formula & space group & system & theory & remark & E_f [eV] \\
\hline
trigonal ZnCd5S5Te & P3m1 & point defect V_Cd⁰ (site 5 of 5), 36 atoms per supercell, pure elements as reference & MACE-MPA-0 (machine-learned potential) & - & 1.19 \\
tetragonal ordered Mg0.5Cd0.25Hg0.25Te & I-4 & point defect Te_i⁰, 32 atoms per supercell, pure elements as reference & r²SCAN+rVV10 & doubtful: it includes the strain energy of another functional's geometry & 1.61 \\
Cs2MnF2Cl4 & I4/mmm & neutral H interstitial, 36-atom cell, from the pure elements & r²SCAN & - & 2.12 \\
trigonal Cd3Mg3STe5 & P3m1 & point defect V_Cd⁰ (next to 3 S and 1 Te), 48 atoms per supercell, pure elements as reference & HSE & doubtful: it includes the strain energy of another functional's geometry & 3.87 \\
tetragonal Ga2CuSc2 & P4/mbm & point defect V_Sc⁰, 30 atoms per supercell, pure elements as reference & HSE & doubtful: it includes the strain energy of another functional's geometry & 3.30 \\
rhombohedral ordered AlP0.5As0.5 & R-3m & point defect As_Al⁰ (next to 6 As), 32 atoms per supercell, pure elements as reference & PBEsol+D3(BJ) & doubtful: it includes the strain energy of another functional's geometry & 0.70 \\
tetragonal MgSr8Ba2 & P4/mmm & point defect V_Sr⁰ (site 2 of 3), 33 atoms per supercell, pure elements as reference & GGA-PBEsol & - & 1.04 \\
monoclinic Al2Ga2In3Sb7 & Cm & point defect V_In⁰ (site 2 of 3), 42 atoms per supercell, pure elements as reference & PET-OMat-S (machine-learned potential) & - & 1.90 \\
cubic ordered Sc2Cd0.5Zn0.5O4 & F-43m & point defect O_i⁰, 28 atoms per supercell, pure elements as reference & DFT-LDA & doubtful: it includes the strain energy of another functional's geometry & 0.68 \\
rhombohedral AlScGa3InN6 & R3 & point defect V_N⁰ (next to 3 Ga and 1 In), 24 atoms per supercell, pure elements as reference & GGA-PBEsol & - & 2.87 \\
tetragonal CuPt7Ca2P3 & I-4m2 & point defect V_Pt⁰ (site 2 of 4), 26 atoms per supercell, pure elements as reference & rev-vdW-DF2 & doubtful: it includes the strain energy of another functional's geometry & 1.56 \\
rhombohedral Nb3Al4C6 & R-3m & point defect V_C⁰ (next to 3 Al and 3 Nb), 52 atoms per supercell, pure elements as reference & PET-OMat-S (machine-learned potential) & - & 0.38 \\
tetragonal Pb2Zr6O & P4/mnc & point defect V_Pb⁰, 36 atoms per supercell, pure elements as reference & BEEF-vdW & doubtful: it includes the strain energy of another functional's geometry & 2.92 \\
cubic InZnFe6N2 & Fm-3m & point defect C_i⁰, 40 atoms per supercell, pure elements as reference & r²SCAN & doubtful: it includes the strain energy of another functional's geometry & 2.94 \\
trigonal NbSc2Ba3O9 & P-3m1 & point defect V_Ba⁰ (site 1 of 2), 30 atoms per supercell, pure elements as reference & OFR2 & doubtful: it includes the strain energy of another functional's geometry & 9.39 \\
cubic BiNiAu & F-43m & point defect V_Bi⁰, 24 atoms per supercell, pure elements as reference & PET-MAD-S 1.6 (machine-learned potential) & - & 2.72 \\
YScInN3 & P2/m & neutral N interstitial, 24-atom cell, from the pure elements & DFT-LDA & doubtful: it includes the strain energy of another functional's geometry & 0.99 \\
trigonal SnPb2S2Te & P3m1 & point defect Te_Pb⁰ (site 2 of 4), 36 atoms per supercell, pure elements as reference & GGA-PBEsol & - & 1.57 \\
triclinic Hg5MgSeTe5 & P1 & point defect V_Hg⁰ (site 3 of 5), 36 atoms per supercell, pure elements as reference & r²SCAN+D3(BJ)-ATM & - & 1.69 \\
tetragonal Cu4AgCa2As3 & P-4m2 & point defect V_Ca⁰, 30 atoms per supercell, pure elements as reference & optPBE-vdW & doubtful: it includes the strain energy of another functional's geometry & 2.96 \\
La4GePTe2 & P2/m & neutral La vacancy (next to 1 Ge, 2 P and 3 Te), 32-atom cell, from the pure elements & HSE & doubtful: it includes the strain energy of another functional's geometry & 4.09 \\
TiMo2Al2 & P4/mbm & neutral B interstitial, 30-atom cell, from the pure elements & r²SCAN-L & doubtful: it includes the strain energy of another functional's geometry & 0.29 \\
orthorhombic PtRuNb14 & Cmmm & point defect H_i⁰, 32 atoms per supercell, pure elements as reference & r²SCAN & - & -0.40 \\
Ti2Si & P31m & neutral H interstitial, 27-atom cell, Si-rich & GGA-PBEsol & - & -0.62 \\